Simulation summary

ZrPdSi (space group P6_3mc, hexagonal)
functional: PET-OMat-S (machine-learned potential)
atomic volume: 17 A^3/atom

XeF2 (space group I4/mmm, tetragonal), +0.75% [001] uniaxial strain
functional: r²SCAN+D3(BJ)
atomic volume: 21 A^3/atom

FeCu3C6N6 (space group P-31m), -0.5% biaxial strain in the (11-20) plane
functional: DFT-PBEsol
atomic volume: 16 A^3/atom

InB2 (space group P6/mmm, hexagonal)
functional: DFT-r2SCAN
atomic volume: 12 A^3/atom

Mo2Ti3Hf2N7 (space group R3m, rhombohedral)
functional: DFT-r2SCAN
atomic volume: 10 A^3/atom

Au2AlGaO4 (space group R-3m)
functional: DFT-r2SCAN
atomic volume: 12 A^3/atom

Zr3HfSe2Te6 (space group P2/m, monoclinic), biaxial ε∥ = -1.2%, (010) plane
functional: rev-vdW-DF2
atomic volume: 28 A^3/atom

Mg6Te5Se (space group C2/m, monoclinic)
functional: DFT-HSE06
atomic volume: 25 A^3/atom

Ag7Cu (space group R-3m, rhombohedral), biaxial ε∥ = -3%, (0001) plane
functional: GFN1-xTB (tight binding)
atomic volume: 18 A^3/atom

Nb2CoIrSi2 (space group P-4m2)
functional: SevenNet-0 (machine-learned potential)
atomic volume: 16 A^3/atom

Pt4CuZn3 (space group I4/mmm, tetragonal), biaxial ε∥ = +1.5%, (110) plane
functional: DFT-r2SCAN
atomic volume: 14 A^3/atom

PdSe2Br6 (space group P-1)
functional: SCAN+rVV10
atomic volume: 30 A^3/atom